Calculated properties

near-interface carbon interstitial in Al₂O₃/4H-SiC(0001), Si-face (0001) 4H-SiC/a-Al₂O₃ interface 1, 3.1 Å on the Al₂O₃ side, bonded to 1 Al + 2 O in the +2 state and to 4 Al in the -4 state by TASK (remark: one site in one model; its depth differs with its charge; the same calculation in HSE06 missed its lab check) => +2/0 CTL referenced to the 4H-SiC VBM 0.57 eV
C on Si's site near the interface of nitrided SiO2 on the polar faces of 4H-SiC, 3.9 Å into the 4H-SiC from interface 2, the C face, (000-1), of 4H-SiC against nitrided SiO2, at a site bonded to 4 C by TASK (remark: one site in one model; a metastable level in HSE06; the same calculation in HSE06 missed its lab check) => -1/-2 CTL referenced to the 4H-SiC VBM 2.65 eV